Computed values

| Crystal | Space group | Method | Result |
|---|---|---|---|
| Ba2Zn3Si | Fmmm | r2SCAN | C11 66.3 GPa; C12 29.6 GPa; C13 21.9 GPa; C22 54.1 GPa; C23 21.9 GPa; C33 75.5 GPa |
| CuPdF4 | #14 | r2SCAN | C11 110 GPa; C12 39.4 GPa; C13 28.6 GPa; C22 54.1 GPa; C23 37.8 GPa; C33 42.6 GPa |
| Lu3Y13O24 | #1 | r2SCAN | C24 -0.2 GPa; C25 -0.1 GPa; C26 -9.1 GPa; C34 0.9 GPa; C35 0.3 GPa; C36 9.4 GPa |
| Au3Sn2Te2 | #12 | r2SCAN+rVV10 | C46 3.3 GPa |